the reaction Ru(Me-amd)2(CO)2(g) + 4 O2(g) → Ru(s) + 4 CO2(g) + 4 HCN(g) + 2 CO(g) + 7 H2(g), Me-amd: N,N'-dimethylacetamidinate by optB88-vdW//rev-vdW-DF2 (remark: this method missed its lab check, putting depositions too far uphill) → reaction energy (electronic) -6.62 eV, Gibbs free energy of reaction at 200 °C and 1 bar partial pressure of each gas -15.93 eV, Gibbs free energy of reaction at 300 °C and 1 bar partial pressure of each gas -17.51 eV, Gibbs free energy of reaction at 400 °C and 1 bar partial pressure of each gas -19.10 eV
reaction Mo(acac)3(g) + 1/4 Al(CH3)3(g) → Mo(s) + 1/4 Al(acac)(CH3)2(g) + 5/2 CH3CHCHC(CH3)O(g) + 3/2 CO2(g), acac: acetylacetonate by r²SCAN+rVV10//rev-vdW-DF2 (remark: this method missed its lab check, putting depositions too far uphill) → reaction energy (electronic) 2.34 eV, Gibbs free energy of reaction at 200 °C and 1 bar partial pressure of each gas -0.23 eV, Gibbs free energy of reaction at 300 °C and 1 bar partial pressure of each gas -0.73 eV, Gibbs free energy of reaction at 400 °C and 1 bar partial pressure of each gas -1.23 eV